Computed values

Task: estimate the DFT (PBEsol) result for Hg2SnGeP4 in I-4.
Answer: bulk modulus B0 70 GPa

Task: estimate the MACE-MPA-0 (machine-learned potential) result for Zr2HfBa3O9 in P-3m1.
Answer: volume per atom 15.2 Å³/atom

Q: What does PET-OMat-S+D3(BJ) (machine-learned potential) give for MgNaAsO4 in I-4?
A: The elastic modulus C44 is 20.60 GPa, the Hill-averaged Poisson ratio is 0.334, the isotropic aggregate VP is 4.947 km s⁻¹, the speed of sound (shear waves, polycrystal) is 2.471 km s⁻¹ and the θD from the mean sound velocity is 332.8 K.

Task: estimate the DFT (PBEsol) result for In2Cu2Co in P3m1 (at 8 GPa) (remark: doubtful).
Answer: magnetic moment 0.00 Bohr magnetons per atom

Task: estimate the r2SCAN+D3(BJ) result for In2Ga4Te3SSe2 in Cm.
Answer: average nearest-neighbor distance around Te (CN = 3) 2.705 Å and average nearest-neighbor distance around S (CN = 3) 2.468 Å

Q: What does DFT (r2SCAN) give for Mo2NbSe2Te4 in P-6m2?
A: The computed bandgap is 0.00 eV.

Q: What does DFT (PBEsol) give for ZnBa2SeO6 in Fm-3m?
A: The isotropic aggregate VP is 5.604 km s⁻¹, the speed of sound (shear waves, polycrystal) is 2.972 km s⁻¹ and the θD from the mean sound velocity is 425.7 K.

Task: estimate the DFT (r2SCAN) result for Ir5Mo in Cmmm (at 12 GPa).
Answer: lowest optical-branch frequency at the BZ center (negative for an imaginary mode) 112.8 1/cm